DFT results

Ti$_2$CoZn [P4/mmm, #123]; vdW-DF; electronic DOS in a window of about ±0.2 eV centered on the Fermi energy 0.945 states/eV per atom; Fermi-surface average of v$_F$ 2.516 10⁵ m/s
Ag$_3$AuSe$_2$ [R32, #155]; LDA; electronic DOS in a window of about ±0.2 eV centered on the Fermi energy 0.066 states/eV per atom